Computed values

At the PBEsol level, the (010) face of YSc2In2N5 in Immm (9.3 Å thick film) shows a computed minimum direct energy gap of 1.355 eV. According to HSE06@PBE, Cd3F2Br4 in I4/mmm has a computed minimum direct energy gap of 2.783 eV. According to HSEsol, wurtzite ZnO in P63mc has a computed minimum direct energy gap of 2.407 eV. In experiments on it, the band gap is 3.35 eV (300 K). According to HSE06@PBE, SnPtS4 in P2/m has a computed minimum direct energy gap of 1.696 eV. At the rev-vdW-DF2 level, a sheet of SnBiSbTe4 in R3m (2 layers) shows a computed minimum direct energy gap of 0.461 eV. According to HSE06, SnGe4STe4 in R3m has a computed minimum direct energy gap of 0.672 eV. According to HSE06@PBE, the (010) surface of M-type LuTaO4 in C2/c (10.9 Å film) has a computed minimum direct energy gap of 5.666 eV. According to PBE, the (11-20) face of InGaAs2 in R3m (6.3 Å thick film) has a computed minimum direct energy gap of 0.757 eV. In experiments on Ga0.5In0.5As (alloy, F-43m), the band gap is 0.72 eV (polycrystal, 300 K, direct, n = 5e16 to 2.5e18 cm-3, photoconductivity). According to optB86b-vdW+U, Sn2ZnO3 in P2_1/m has a computed minimum direct energy gap of 0.832 eV. According to LDA, the (100) face of Ga3P2As in I-4m2 (3.9 Å thick film) has a computed minimum direct energy gap of 1.643 eV. At the r²SCAN+D4 level, the (100) face of Ga3AsSb2 in I-4m2 (8.5 Å thick film) shows a computed minimum direct energy gap of 0.689 eV. According to r²SCAN+D3(BJ), a nanosheet of CdZnCl4 in C2/m (N = 2 layers) has a computed minimum direct energy gap of 4.571 eV.